Calculated properties

AM05 predicts that TiTa2 [I4/mmm] (on the lattice of TiV2) has a calculated band gap of 0.00 eV.

GGA-PBEsol predicts that AuBaP$_3$Si$_2$ [P2$_1$/m, #11] has a calculated band gap of 0.74 eV.